* BaYF₅ (P4/mmm, No. 123), neutral missing Ba atom, simulation box of 28 atoms: BLYP net spin moment of the cell 1.997 μB, largest spin moment on one atom 0.264 μB